Simulation summary

Calculations on CHOH adsorbed on the Ru(0001) surface precovered with 11.8 × 10^14 F atoms/cm² (1.02 nm² of surface per periodic cell) with rev-vdW-DF2 yield a shortest bond from adsorbate C to surface Ru of 2.08 Å, a C-H bond length within the adsorbate of 1.10 Å, a C-O bond length within the adsorbate of 1.26 Å and a O-H bond length within the adsorbate of 1.05 Å.